{"compound": "amorphous InGaZnO4 generated with a cooling rate of 3 K/ps", "system": "12 O atoms (those within 4 Å of the defect) at an O vacancy (charge 0; the missing O was bonded to 3 Ga; nearest metals Ga at 1.7 Å, Ga at 1.9 Å, Ga at 2.4 Å, Ga at 2.8 Å and Zn at 3.3 Å)", "method": "r²SCAN", "remark": "not checked against measurements; a learned potential made the glass", "mean initial-state O 1s binding-energy shift (relative to the same atoms without the defect) [eV]": 0.02}